Calculated properties

[r2SCAN] LaPt2ZnSi in P4/nmm, (100) surface, 8.4 Å film: work function Φ = 3.6 eV
[rVV10] monoclinic PdNbTe2 in P2_1/c, monoclinic, 2D sheet, 1 layer: work function Φ = 4.6 eV
[LDA] ScBiSb2S6 in Cm: volume per atom = 22 Å3/atom
[rVV10] rhombohedral CaI2 (calcium iodide) in R-3m, rhombohedral, 2D sheet, 1 layer: cleavage energy Ecl = 0.2 J m-2
[r2SCAN] KNa2CrO4 in I-42m, (100) surface, 11.5 Å film: maximum site-projected spin moment = 0.845 Bohr magnetons
[PBEsol] tetragonal In4Ir4Ba3 in I-42m, tetragonal, neutral Ir monovacancy, 33-atom cell: D(E) averaged from about 0.4 eV below to about 0.4 eV above EF = 0.666 states/eV per atom
[PBEsol] orthorhombic Mo6NbTa5 in Immm, orthorhombic: frequency of the lowest Γ-point optical mode (negative values denote imaginary frequencies) = 116.9 cm-1
[r2SCAN] (110)-oriented orthorhombic Ni3La2 surface in Cmce, orthorhombic, 4.4 Å film: D(E) averaged from about 0.2 eV below to about 0.2 eV above EF = 0.929 states/eV per atom
[LDA] W2SnTe4Se2, sheet (remark: doubtful): D(E) averaged from about 0.4 eV below to about 0.4 eV above EF = 0.458 states/eV per atom
[PBEsol] Ca3Pd2Ga3Ge in P-62m (remark: without LO-TO splitting): highest Γ-point phonon frequency = 222 cm-1
[PBEsol] (010)-oriented orthorhombic AlInBP3 surface in Imm2, orthorhombic, 3.7 Å film: electron affinity χ = 4.0 eV
[vdW-DF-cx] monoclinic TaSr2N3 in C2/c, monoclinic, Se substituting for N (site 1 of 4), 1 in 12: net spin magnetisation per cell = 0.940 Bohr magnetons, maximum site-projected spin moment = 0.235 Bohr magnetons
[r²SCAN+SOC] tetragonal In2PdZr in P4/mmm, tetragonal, neutral Zr-on-Pd antisite defect, 32-atom cell: D(E) averaged from about 0.4 eV below to about 0.4 eV above EF = 0.458 states/eV per atom
[r2SCAN] cubic AuNi4Ti in F-43m, cubic, neutral Ti monovacancy, 24-atom cell: mean radial shift ⟨Δr⟩ of the defect's first neighbours (negative if inward) = 0.005 Å, greatest distance moved by any host atom = 0.038 Å
[PBEsol] (100)-oriented orthorhombic HfSi2C3 surface in Imm2, orthorhombic, 6.4 Å film: ionization energy = 4.5 eV
[r²SCAN+SOC] hexagonal Ga3Ti7Hf3Sb3 in P-62m, hexagonal, In substituting for Sb, 1 in 6 (remark: doubtful: it includes the strain energy of another functional's geometry): substitution energy = 1.2 eV
[vdW-DF] rhombohedral Nb3TaTi3C7 in R3m, rhombohedral: D(E) averaged from about 0.4 eV below to about 0.4 eV above EF = 0.312 states/eV per atom
[LDA] monoclinic ordered Sn0.3Ge0.6Si0.1 in Cm, monoclinic, Pb substituting for Sn (site 1 of 3), 1 in 9 (remark: doubtful: it includes the strain energy of another functional's geometry): substitution energy = 0.5 eV
[r2SCAN] SrCaAuN in P21/m, Ba substituting for Ca, 1 in 8: a-axis length = 3.696 Å, unit-cell parameter b = 5.032 Å, cell parameter along the c axis = 9.699 Å, mean distance between the dopant and its 4 nearest neighbours = 2.672 Å, volumetric strain based on volume per atom = 2.085 %
[LC-ωPBE] trigonal Cu3CsS2 in P-3m1, trigonal, neutral S monovacancy, 36-atom cell: calculated largest spacing between adjacent energy levels near the Fermi level = 7.146 eV, calculated energy of the lowest unoccupied state relative to the highest occupied state = 7.146 eV
[PBEsol] (0001)-oriented trigonal Ag2SrS2 surface in P-3m1, trigonal, 20.7 Å film: electron affinity χ = 4.0 eV
[HSE06] ScPd5Ag2 in I4/mmm, (100) surface, 4.0 Å film: work function Φ = 4.4 eV
[HSE12] (100)-oriented monoclinic MoTa5 surface in C2/m, monoclinic, 4.9 Å film: D(E) averaged from about 0.2 eV below to about 0.2 eV above EF = 0.327 states/eV per atom
[PET-MAD-S 1.6 (machine-learned potential)] orthorhombic AlMo4GeC2 in Amm2, orthorhombic: volume per atom = 13 Å3/atom
[HSE06] rhombohedral GaScO3 in R3, rhombohedral, neutral Ga interstitial, 40-atom cell: calculated largest spacing between adjacent energy levels near the Fermi level = 2.497 eV, calculated energy of the lowest unoccupied state relative to the highest occupied state = 1.599 eV, net spin magnetisation per cell = 1 Bohr magnetons, maximum site-projected spin moment = 0.109 Bohr magnetons
[LDA] monoclinic Zn3HgS3Te in Cm, monoclinic, neutral Hg monovacancy, 32-atom cell, from the pure elements (remark: doubtful: it includes the strain energy of another functional's geometry): defect formation enthalpy ΔHf = 0.8 eV
[r²SCAN+D3(BJ)] tetragonal Al2Au2Y in I4/mmm, tetragonal: D(E) averaged from about 0.2 eV below to about 0.2 eV above EF = 0.445 states/eV per atom
[HSE03+SOC] (001)-oriented monoclinic Ag2Ca3F8 surface in P2/m, monoclinic, 9.6 Å film: calculated minimum direct energy gap = 4.144 eV
[r2SCAN] (11-20)-oriented trigonal CdCrO6I surface in P312, trigonal, 5.1 Å film (remark: not the ground state): ionization energy = 6.2 eV
[r²SCAN+D3(BJ)] monoclinic ordered Hf0.5Ti0.5S2 in C2/m, monoclinic, 2D sheet, 3 layers: electron affinity χ = 5.8 eV
[SCAN] tetragonal Li2KRbSe2 in P4mm, tetragonal, neutral K-on-Rb antisite defect, 48-atom cell, from the pure elements (remark: doubtful: it includes the strain energy of another functional's geometry): defect formation enthalpy ΔHf = -0.1 eV
[PBEsol] trigonal Al2GaSc3N6 in P3m1, trigonal: calculated largest spacing between adjacent energy levels near the Fermi level = 2.843 eV, calculated energy of the lowest unoccupied state relative to the highest occupied state = 2.843 eV